Crystal & Case & Theory & Remark & Segregation energy at the preferred site with respect to the substitutional position in bulk Mo (negative = exothermic) [eV] \\
\hline
Re at the Σ19 (116)[1-10] symmetric tilt grain boundary in bcc Mo & one impurity atom per 0.61 nm² & RPBE & the same calculation in r2SCAN missed its lab check & -0.48 \\